First-principles data

Eu4OI6 (space group P63mc)
functional: r²SCAN+U
Curie temperature: 7.3 K
mean field temperature: 15 K
Curie Weiss temperature: 15 K
magnon bandwidth: 1.9 meV
spin wave stiffness: 1.8 meV Å²
exchange stiffness: 0.05 pJ/m